Simulation summary

We ran r2SCAN meta-GGA on AlB2-type B2Y (space group P6/mmm, no. 191) and found that its bulk modulus is 167 GPa.

We ran r2SCAN+U on BiFeO4 (space group I41md, no. 109) and found that its bulk modulus is 169 GPa.

When Ag2O6SbTa (space group Imm2, no. 44) is calculated with r2SCAN meta-GGA, the bulk modulus is 146 GPa.

We ran r2SCAN meta-GGA on Cr2FeP3 (space group Pnma, no. 62) and found that its bulk modulus is 102 GPa.

When Tm2S3 (space group P-62m) is calculated with r2SCAN meta-GGA, the bulk modulus is 23 GPa.

When BIrMn (space group Amm2, no. 38) is calculated with r2SCAN meta-GGA, the bulk modulus is 212 GPa.

We ran r2SCAN meta-GGA on TaMoC (space group C2/m) and found that its bulk modulus is 272 GPa.

We ran r2SCAN+U on Fe2O5V (space group Cmc21, no. 36) and found that its bulk modulus is 183 GPa.

When Ni2Pd3 (space group R-3m, no. 166) is calculated with DFT (PBEsol), the bulk modulus is 208 GPa.

We ran r2SCAN meta-GGA on CaCl6Gd2KLaO5Y2 (space group Cm, no. 8) and found that its bulk modulus is 30 GPa.

When Mg5Cu2As4 (space group P-4m2) is calculated with r2SCAN meta-GGA, the bulk modulus is 71 GPa.

When SrTi4V3O12 (space group C2/m) is calculated with r2SCAN+U, the bulk modulus is 128 GPa.

When Ni2O4Pt (space group Cmmm, no. 65) is calculated with r2SCAN+U, the bulk modulus is 141 GPa.

We ran r2SCAN meta-GGA on CoH3Ti (space group Cmcm, no. 63) and found that its bulk modulus is 151 GPa.

When C5HfMo4 (space group R-3m, no. 166) is calculated with DFT (PBEsol), the bulk modulus is 345 GPa.

We ran r2SCAN+rVV10 on body-centered tetragonal OZn and found that its bulk modulus is 140 GPa. Experimentally, OZn (P63mc) has a bulk modulus of 139.4 GPa (adiabatic).

When Ag2O8P2V (space group P21/c, no. 14) is calculated with r2SCAN+U, the bulk modulus is 73 GPa.

When CrH6V2 (space group Immm, no. 71) is calculated with r2SCAN meta-GGA, the bulk modulus is 108 GPa.

We ran r2SCAN+U on O6Ru2W (space group P42/mnm, no. 136) and found that its bulk modulus is 264 GPa.

When Rb3SiTe3 (space group C2/m, no. 12) is calculated with r2SCAN meta-GGA, the bulk modulus is 15 GPa.

When seifertite (SiO2) (space group Pbcn) is calculated with r2SCAN meta-GGA, the bulk modulus is 329 GPa. Experiment gives SiO2 (amorphous) a bulk modulus of 37.8 GPa (298 K).

We ran r2SCAN meta-GGA on As2Au2CaSr (space group Imm2, no. 44) and found that its bulk modulus is 67 GPa.

We ran DFT-LDA on CsCl-type RuSi (space group Pm-3m, no. 221) and found that its bulk modulus is 289 GPa.

We ran r2SCAN meta-GGA on HfO4Tc (space group P2/c, no. 13) and found that its bulk modulus is 217 GPa.